compound & symmetry & system & functional & lattice heat conductivity [W/(m K)] & isotopically pure lattice thermal conductivity [W/(m K)] & phonon thermal conductivity for a grain size of 100 nm [W/(m K)] & thermal diffusivity α (lattice only) [mm²/s] & C$_V$ [MJ/(m³ K)] & heat-capacity-weighted anharmonic linewidth-to-frequency ratio in percent \\
\hline
Mg2GeO4 & Fd-3m & at 300 K & r²SCAN & 34 & 36 & 17 & 12 & 2.92 & 0.76 \\
lutetium orthoaluminate perovskite & - & at 600 K & r²SCAN & 5.2 & 5.2 & 3.9 & 1.4 & 3.81 & 3.2 \\